DFT results

Within TASK, the arsenic dangling bond (backed by two gallium atoms and one indium atom) with added hydrogen near the interface of In$_{0.5}$Ga$_{0.5}$As(110) with Al$_2$O$_3$ (1.0 Å into the In0.5Ga0.5As from interface 2, the lower (110) face of In0.5Ga0.5As against Al2O3) (remark: one site in one model; one charge is only metastable; a lower structure may be missing; the same calculation in HSE06 missed its lab check) is found to have a transition level above valence band of In0.5Ga0.5As (0/-1) of 1.45 eV.